Computed values

PBEsol gives monoclinic PtCu$_{2}$Al (010) in C2/m (t$_{film}$ = 4.2 Å) an E$_{vac}$ − E$_{F}$ of 4.41 eV.
PBEsol+D3(BJ) predicts that orthorhombic Se (010) in Cmcm (t$_{film}$ = 7.8 Å) has an E$_{vac}$ − E$_{F}$ of 4.96 eV. When Se (grey, P3121) is measured, the work function is 5.9 eV.
HSE06 gives tetragonal Pt$_{3}$Cu$_{4}$ (100) in I4/mmm (t$_{film}$ = 6.8 Å) an E$_{vac}$ − E$_{F}$ of 4.63 eV.
r²SCAN+SOC gives monoclinic Ca$_{3}$PdCu (010) in P2$_{1}$/m (t$_{film}$ = 6.3 Å) an E$_{vac}$ − E$_{F}$ of 2.69 eV.
HISS gives the (001) surface of Ag8Sn in I4/mmm (4.1 Å film) (remark: doubtful) an E$_{vac}$ − E$_{F}$ of 4.17 eV.
r2SCAN predicts that the (001) surface of Ti3VC3 in Cmcm (8.6 Å film) has an E$_{vac}$ − E$_{F}$ of 4.01 eV.
PBEsol predicts that rhombohedral Sc$_{2}$N (11$\bar{2}$0) in R$\bar{3}$m (t$_{film}$ = 6.4 Å) has an E$_{vac}$ − E$_{F}$ of 3.07 eV.
vdW-DF2 predicts that trigonal HfZrO (11$\bar{2}$0) in P3m1 (t$_{film}$ = 4.8 Å) has an E$_{vac}$ − E$_{F}$ of 3.57 eV.
r2SCAN gives tetragonal U$_{2}$RuC$_{2}$ (001) in I4/mmm (t$_{film}$ = 12.3 Å) (remark: doubtful) an E$_{vac}$ − E$_{F}$ of 3.40 eV.
r2SCAN predicts that rhombohedral SrMgPdAg (11$\bar{2}$0) in R3m (t$_{film}$ = 11.5 Å) has an E$_{vac}$ − E$_{F}$ of 3.32 eV.
HSE12+SOC gives a slab model of the (110) surface of Sr$_{4}$ZnIn (about 8 Å thick, with cadmium in place of the outermost indium) an E$_{vac}$ − E$_{F}$ of 2.71 eV.
HSE06 predicts that a slab model of the (101) surface of CrAl$_{4}$ (~12 Å thick ({215} of the parent tetragonal lattice), outermost Al replaced by In) (remark: doubtful) has an E$_{vac}$ − E$_{F}$ of 4.19 eV.